Calculated properties

formula  symmetry  system  functional  remark  result
the gas-phase dissociation Ta(allyl)Cl4⁺ (rearranged) → Ta(allyl)Cl3⁺ + Cl  -  -  ωB97M-V//ωB97X-D3(BJ)  not checked against measurements  dissociation energy D_0 1.92 eV
AlN  -  C-vacancy pair (C_N–V_N), charge +1, spin 1/2, about Cs symmetry, nucleus: Al with 2 N at 1.84 Å and 1 C at 1.85 Å, 3.47 Å from the atom with the most spin  r2SCAN on HSE06 geometries  -  ²⁷Al quadrupolar coupling constant 26.9 MHz; spin-up minus spin-down electron count in the atom's Voronoi cell 0.047 electrons
gaseous CoF(NH2)⁺  -  quintet, cation of: amidofluorocobalt  PBE0-D3(BJ)//ωB97X-D3(BJ)  the triplet is spin-contaminated, so the true gap may differ much; a ground state's spin is unsure  E(triplet) − E(quintet) 0.07 eV
electron ionization of gaseous Si(SH)₄ with neutral loss of Si(SH)₃ to leave SH⁺ and 2 free electrons  -  -  ωB97M-V//ωB97X-D3(BJ)  not checked against measurements  thermodynamic threshold energy at 0 K 14.13 eV
IrH(PF₃)₄* → IrH(PF₃)₃* + PF₃* on Ir(111)  -  -  RPBE//rev-vdW-DF2  this method puts whole depositions too far uphill  Δ_rE for separately adsorbed species -2.22 eV
single gas-phase pair of neutral Cu and Ir atoms  -  lowest state identified, spin-unrestricted SCF  scalar-relativistic ωB97M-V  unlike r2SCAN's  number of unpaired electrons (n_α − n_β) at r = 1.6 Å 0.00
RuAl  Pm-3m  cleavage on the (211) plane, cut between atomic planes 1.22 Å apart, with Ru and Al outermost on both sides  PBEsol on rescaled r2SCAN geometries  not checked against measurements; may be of another magnetic state  Griffith work of fracture after relaxation in a 1×1 in-plane cell (both fracture surfaces together) 5.72 J/m2; rigid W_sep (both faces together, unrelaxed) 5.88 J/m2; ideal cleavage strength (rigid separation, estimated at the opening where the r2SCAN stress peaks) 34.9 GPa
aqueous cleavage of the Hf-O bond of Hf(OH)3-OZr(OH)3 (a cluster model of doped or mixed HfO2) by H2O2 (keeping its O-O bond)  -  3 additional explicit waters, etchant concentration 1 mol/L, via initial coordination of the entering group to the metal  LC-ωPBE-D3(BJ)/SMD//B3LYP-D4  this method missed its lab check; includes the metal's uptake of water; the metal may hold too few waters; forms with a further bridge, which can be much lower, were left out  Gibbs free energy of the third intermediate (bond intact, new non-water ligand on the metal) relative to the separated reactants at 25 °C -84.0 kJ/mol; Gibbs energy ΔG of the 2-fold H-transfer transition state TS4 referenced to the separate reactants at 25 °C -39.4 kJ/mol; Gibbs energy of the fourth intermediate relative to the separated reactants (with the bond whole and a new group other than water on the metal, 25 °C) -36.6 kJ/mol; relative free energy ΔG of the Hf–O bond-breaking transition state TS5 at 25 °C (separated reactants taken as zero) -27.9 kJ/mol; relative Gibbs energy of the post-reaction complex (25 °C, separated reactants as zero) -53.5 kJ/mol
first transition state in the aqueous oxidation of the Ge-Si bond of GeH2(SiH3)-SiH3 (a cluster model of SiGe) by HO2⁻  -  3 further explicit waters, etchant at 1 mol/L, multistep oxidation; at this point: Si-O forms  ωB97M-V/SMD//B3LYP-D4  -  bond order (Wiberg) of the Ge–Si linkage to the departing fragment 0.99; IAO net charge q(Ge) of the central atom 0.05 e; IAO-derived partial atomic charge on the Si being displaced 0.47 e
the second transition state in the aqueous cleavage of the Si-O bond of Si(CH2NH2)(OH)2-OSiH3 (a cluster model of a low-k film or a silane's monolayer) by HF with H3O⁺  -  3 further explicit waters, etchant at 1 mol/L, its parts already together, associative path; at this point: H transfer  B3LYP-D4/C-PCM  -  internuclear distance of the scissile Si–O bond to the leaving group 1.866 Å; abs(ν_imag) 548 cm⁻¹
the reaction CH2NH* → CHNH* + H* on Si-terminated HfSi(210) (axes b < c < a)  -  -  rev-vdW-DF2  this method missed its lab check  forward barrier E_a,fwd, referenced to the adsorbed reactant 0.67 eV; E_TS − E(gas-phase reactant) -1.21 eV
monoclinic P21/c HfO₂ with 6.25% of the cation sites substituted by W and 3.12% left vacant for charge compensation  -  fully relaxed, single Hf₂₉W₂O₆₄ SQS  r2SCAN+rVV10  not checked against measurements  K_VRH 179 GPa; Hill shear modulus, G_H 99 GPa
oxidation of GeH(SiH₃)F–SiH₃ (SiGe model cluster) at the Ge–Si bond by CH3COOOH(aq)  -  stepwise oxidation mechanism, 3 additional explicit waters, etchant concentration 1 mol/L  PBE0-D3(BJ)/SMD//B3LYP-D4  this method missed its lab check; ωB97M-V's barriers for Ge and SiGe are far above those from measured etch rates  Gibbs free energy barrier at 25 °C (largest rise from the reactants or any preceding minimum) 75.5 kJ/mol; log10 of the reaction rate per bond in 1/s from the Eyring equation at 25 °C with 1 M etchant -0.4
the reaction Al(C2H5)2(CH3)* → Al(C2H5)2* + CH3* on Al-terminated Al3Ti(110)  -  -  rev-vdW-DF2  this method puts whole depositions too far uphill  Δ_rE for separately adsorbed species -0.10 eV
rutile SnO2  P42/mnm  In on Sn's site next to interstitial H, charge 0, C1 symmetry, local vibrational mode: the 2nd highest of 3, a bend or wag of H across its bond to O  r2SCAN  -  deuterium isotopic shift Δν in the harmonic approximation (D substituted for the defect H) -316.9 cm⁻¹; ratio of harmonic wavenumbers before and after replacing the H atom in the defect with deuterium 1.371; Δω_harm (¹⁶O → ¹⁸O at an O site 0.98 Å from the defect H) -2.3 cm⁻¹
the gas-phase dissociation AlCl2(NH2)⁺ → AlCl2 + NH2⁺  -  -  ωB97M-V//ωB97X-D3(BJ)  not checked against measurements  dissociation energy D_0 5.83 eV
cleavage of chlorine from surface-bound SiH₂Cl, with SiH₂ and Cl both staying adsorbed, on Mo₅Si₃(110) terminated by silicon  -  -  rev-vdW-DF2  this method missed its lab check  forward barrier E_a,fwd, referenced to the adsorbed reactant 0.91 eV
reaction MoH2Cp2(g) + 4 CH3CH2OH(g) → Mo(s) + 4 CH3CHO(g) + 5 C2H4(g)  -  -  ωB97M(2) with measured sublimation enthalpies  the same calculation in ωB97M-V missed its lab check  enthalpy change of the reaction at 298 K 3.18 eV
a-HfO₂/a-SiO₂ stack (model 2)  -  O atom (bonded to 2 Hf at 1.91 to 1.92 Å with an angle of 146°; 2.7 Å into the amorphous HfO2 from the interface) in a stack  HSE06 ΔSCF  atoms' shifts narrowly missed their lab check; one small model of the interface  O 1s XPS peak shift towards higher binding energy from the average position inside the amorphous HfO₂ -0.40 eV
gaseous AlH(OiPr)  -  name: hydrido(isopropoxo)aluminium  ωB97M-V//ωB97X-D3(BJ)  -  Al 3p contribution to the orbital occupied by the extra electron at the optimized anion geometry 46 %; Al 3s contribution to the orbital occupied by the extra electron at the optimized anion geometry 34 %; H 1s contribution to the orbital occupied by the extra electron at the optimized anion geometry 14 %; RMS radius of the excess-electron orbital in the relaxed anion 2.0 Å
the third transition state in the aqueous cleavage of the Ge-Si bond of Ge(SiH3)(OH)2-SiH3 (a cluster model of SiGe) by water (helped by F⁻)  -  3 further explicit waters, etchant at 1 mol/L, associative path; at this point: 2 H transfers  ωB97M-V/SMD//B3LYP-D4  -  IAO net charge q(Ge) of the central atom 1.30 e; IAO-derived partial atomic charge on the Si being displaced -0.11 e
diamond(111), with one H on each top C atom  -  recoil ejection of CH from the surface, surface-normal impulse toward the vacuum on all of CH, linked to the slab by 3 C–C bonds, its C located 1.10 Å below the uppermost atom, 0.88 nm² cell at 0 K  r2SCAN  Bader's method divides the host's own bonds unreliably  Bader charge on the kicked C atom before the kick -0.01 e; average QTAIM charge of the C atoms directly bonded to it before the impulse 0.02 e
gaseous Ir(OMe)2  -  name: dimethoxoiridium  ωB97M-V//ωB97X-D3(BJ)  not checked against measurements  negative-ion vertical detachment energy 2.02 eV
gas-phase dissociative ionization e⁻ + AlMe2(iBu) → AlMe(iBu) + CH3⁺ + 2 e⁻  -  -  ωB97M-V//ωB97X-D3(BJ)  not checked against measurements  thermodynamic threshold energy at 0 K 13.38 eV
monoclinic HfO₂  -  O-site N (N_O), charge +4, at a 3-fold site of O, C1 symmetry, local vibrational mode: the highest of 2  r2SCAN  -  fraction of the mode's kinetic energy localized on the defect's N atom 0.61; fractional contribution to the kinetic energy of the mode from one oxygen atom located 1.36 Å from the defect nitrogen 0.26; fractional contribution to the kinetic energy of the mode from one oxygen atom located 1.37 Å from the defect nitrogen 0.13
gas-phase ion-pair formation e⁻ + Mo(CO)2(CNMe) → Mo(CO)(CNMe)⁻ + CO⁺ + e⁻  -  CNMe: methyl isocyanide  ωB97M-V//ωB97X-D3(BJ)  not checked against measurements; unsure, as CCSD(T) disagrees  thermodynamic threshold energy at 0 K 15.65 eV
polar Pca2₁ Hf₀.₅Zr₀.₅O₂ with cation-site fractions of 9.38% Ga and 9.38% V  -  fully relaxed, single Hf₁₃Zr₁₃Ga₃V₃O₆₄ SQS  r2SCAN+rVV10  -  CN_eff(V) 4.5; d_mean(V), bond length 1.809 Å; CN_eff(O) 2.9; d_mean(O), bond length 2.056 Å
octafluorocyclobutane adsorbed on Si(110), with one H on each top Si atom  -  0.80 intact molecules per nm²  r2SCAN+rVV10  -  minimum non-bonding separation of adsorbate F from surface Si 3.51 Å
clean (0001) surface of cobalt  -  reaction Hf(NMe2)4 → Hf(NMe2)3* + NMe2* (Hf(NMe2)4 = tetrakis(dimethylamido)hafnium) at a full inhibitor layer of 3-hexyne (bound by hexyne → C6H9* + ½ H2; 3.4 per nm²), 1.47 nm² supercell, gas pressure 10 Pa  transition-state theory on rev-vdW-DF2//r2SCAN+rVV10  not checked against measurements; from a constrained structure, not a true saddle; with estimated vibrations  log k (base 10, k in s⁻¹) for the surface reaction from the adsorbed state at 250 °C -25.3
gas-phase ion-pair formation e⁻ + Ir(MeCp)(cod) → Ir(cod)⁺ + MeCp⁻ + e⁻  -  cod: 1,5-cyclooctadiene  r2SCAN-D4//ωB97X-D3(BJ)  not checked against measurements  thermodynamic threshold energy at 0 K 9.05 eV
perovskite-phase SrTiO₃ with Ca occupying 4 of the Sr sites in 8 formula units  -  one quasi-random cell, (111) film at 0% biaxial strain, space group P1, pseudocubic axes a ≤ b ≤ c, single domain at 0 K and fixed strain  LDA  the same calculation in r2SCAN+rVV10 missed its lab check; the perovskite cell's tilts and polarity may come from its cation order; the cell is polar, so this may be a frozen ferroelectric's response; omits the quantum motion that keeps real SrTiO3 non-polar  out-of-plane ε_r between E = −1 and +1 MV/cm 142; out-of-plane induced polarization at 1 MV/cm (stiffer sense) 9.91 μC/cm²; energy stored per unit volume at a through-thickness field of 1 MV/cm of the stiffer polarity 4.17 J/cm³
pristine tungsten (100) surface  -  one impact of a neutral 8 eV He atom, incident along the normal, on a line that passes 1.41 Å from W at the top and 1.74 Å from W at the top, slab at 0 K, at the moment of the greatest force on the projectile  r2SCAN  not checked against measurements; one trajectory, not a mean  E_pot relative to the resting slab plus the isolated projectile 6.83 eV